When the dissociation of adsorbed RhF4 into adsorbed RhF3 and F on the Al/Rh-terminated RhAl(110) surface is calculated with r²SCAN+rVV10//rev-vdW-DF2 (remark: this method puts whole depositions too far uphill), the reaction energy relative to isolated adsorbed species, without coadsorbate interactions is 0.67 eV.